Computed values

formula	symmetry	functional	result
FrKNaSb	P-3m1	r2SCAN+rVV10	effective mass of electrons 0.16 m₀
geminite (CuHAsO₄·H₂O)	-	r2SCAN+U+rVV10	As 4p PDOS per atom integrated over occupied states 1.2; occupied As 4p band centre relative to the VBM -5.27 eV; O 2p PDOS per atom integrated over occupied states 5.0; occupied O 2p band centre relative to the VBM -3.32 eV
Cs₂SrU₃Se₈	R3m	r2SCAN+rVV10	magnetization 0.13 T
Ba4AgCuO6	Cmcm	r2SCAN+U	Ag 4d PDOS per atom integrated over occupied states 9.6; occupied Ag 4d band centre relative to the VBM -3.17 eV; Ba 5p PDOS per atom integrated over occupied states 5.9; occupied Ba 5p band centre relative to the VBM -11.13 eV; Cu 3d PDOS per atom integrated over occupied states 9.1; occupied Cu 3d band centre relative to the VBM -4.26 eV
ThPb	I4₁/amd	r2SCAN meta-GGA	width of the photon-energy range with hyperbolic dispersion 0.00 eV; average interband ε₂ between 800 and 2500 nm 40
LiVMoO₆	Cm	r2SCAN meta-GGA	effective mass of electrons 5.50 m₀
CaMgAu	Pnma	r2SCAN meta-GGA	mean net atomic charge of Ca from Bader analysis 1.37 e; mean net atomic charge of Mg from Bader analysis 1.35 e; mean net atomic charge of Au from Bader analysis -2.72 e
BaSr3Co4O12	P1	r2SCAN+U	C44 43.2 GPa; C55 33.0 GPa; C66 19.7 GPa; C14 -1.2 GPa; C15 -11.5 GPa; C16 1.1 GPa
KNaZnS₂	C2/c	r2SCAN+rVV10	heat of formation -1.20 eV per atom
MnTi₅Te₁₀	P-1	r2SCAN+rVV10	maximum ρλ over the transport axes 115 ×10⁻¹⁶ Ω m²; degree of transport spin polarisation -7 %
TaNb₂W	Fm-3m	r2SCAN meta-GGA	tantalum 5d density of states at the Fermi energy per eV per tantalum atom 1.06; niobium 4d density of states at the Fermi energy per eV per niobium atom 0.85; tungsten 5d density of states at the Fermi energy per eV per tungsten atom 0.70
BaAu₂Te₂S₆	P-1	HSE06 hybrid DFT	calculated band gap 2.57 eV
ordered Mg₁.₅Zn₄.₅Al	Immm	r2SCAN meta-GGA	maximum ρλ over the transport axes 12.6 ×10⁻¹⁶ Ω m²
ZnSeO₃·H₂O	P2₁/c	HSE06 hybrid DFT	calculated minimum direct band gap 5.93 eV; calculated fundamental gap including spin–orbit effects 5.89 eV
Sr₂Pb₂GdCu₃O₈	P4/mmm	r2SCAN+U	electric field gradient V_zz at Sr -1.54 ×10²¹ V/m²; EFG asymmetry parameter η at the Sr site 0.00; Sr quadrupolar coupling magnitude 11.3 MHz; highest Sr NQR frequency 1.89 MHz; electric field gradient V_zz at Pb -63.3 ×10²¹ V/m²; EFG asymmetry parameter η at the Pb site 0.00
Sc₄TeS₂	Cmcm	r2SCAN meta-GGA	reflectivity (450 nm) 42 %; reflectivity (550 nm) 52 %; reflectivity (633 nm) 55 %; reflectivity (650 nm) 56 %